{"formula": "wurtzite GaN", "sg": "P63mc", "case": "Zn on Ga's site next to Zn on Ga's site, charge 0, spin 1, about Cs symmetry, nucleus: Ga with 4 N at 1.93 to 1.94 Å, 1.93 Å from the atom with the most spin", "xc": "r²SCAN on HSE06 geometries", "remark": "probably depends on the cell's size", "quadrupole coupling eQVzz/h of ⁶⁹Ga [MHz]": 3.31, "net spin on the atom (in its Voronoi cell) [electrons]": -0.003}